Computed values

HSE06 gives SrCu2O2 in No. 141 (+1.6% uniaxial strain along [110]) a calculated bandgap energy of 3.1 eV. Experimentally, unstrained SrCu2O2 (tetragonal, I41/amd) has an optical gap of 3.3 eV (direct, approximate).
HSE06 gives CsTlSiCl5Br in No. 44 a calculated bandgap energy of 4.2 eV.
PBEsol predicts that VWCN in No. 6 has a lowest optical-branch frequency at the BZ center (negative for an imaginary mode) of 192.6 cm^-1.
PBEsol gives germanium diarsenide in No. 205 a mean density of states in a window of roughly ±0.4 eV centred on EF of 0.367 states/eV per atom.